DFT results

We ran r²SCAN+rVV10 on SrAu2InSn in Imm2 and found that its volume is 24 Å^3/atom.

We ran PBEsol on monoclinic CdZn2MgSTe3 in Pm, No. 6 and found that its volume is 28 Å^3/atom.

When tetragonal strontium aluminum niobate in I4/m, No. 87 (-1.2% uniaxial strain along [110]) is calculated with MACE-MPA-0+D3(BJ) (machine-learned potential), the volume is 12 Å^3/atom.

When HfAgZn in P-6m2 is calculated with SevenNet-0 (machine-learned potential), the volume is 18 Å^3/atom.

When rhombohedral Zn3Hg4Se2Te5 in R3m, No. 160 is calculated with Stillinger-Weber (force field), the volume is 30 Å^3/atom.

We ran r2SCAN on Sc3RuPt2 in P4/mmm and found that its volume is 17 Å^3/atom.

We ran vdW-DF on HfS2 in R-3m and found that its volume is 25 Å^3/atom.

We ran HSE06 on tetragonal GaAl4 in I4/m, No. 87 and found that its volume is 17 Å^3/atom.

When rhombohedral Ga2In3As4Sb in R3m, No. 160 (at 4.5 GPa) is calculated with PBEsol, the volume is 25 Å^3/atom.

When orthorhombic SbO2At in Cmcm, No. 63 (-2% biaxial strain in the (001) plane) is calculated with optB88-vdW (remark: doubtful: it relaxed to a cell whose proportions differ from the given one's by over 8%), the volume is 23 Å^3/atom.

We ran rev-vdW-DF2 on orthorhombic ZnCoHf in Cmcm, No. 63 (+1.5% uniaxial strain along [100]) and found that its volume is 15 Å^3/atom.

We ran mBEEF on Mn4Fe2AlPb in I4/mmm (remark: doubtful) and found that its volume is 14 Å^3/atom.

We ran HSE12s on trigonal Mn2EuP2 in P-3m1, No. 164 (remark: doubtful) and found that its volume is 23 Å^3/atom.

When orthorhombic NiIrTa in Imm2, No. 44 is calculated with HSE06, the volume is 14 Å^3/atom.

When orthorhombic Cu2BaGeSe4 in I222, No. 23 (-1.5% biaxial strain in the (001) plane) is calculated with r2SCAN, the volume is 26 Å^3/atom.

We ran PET-OMat-S (machine-learned potential) on Hf5ScRu4Ga2 in I4/mmm and found that its volume is 17 Å^3/atom.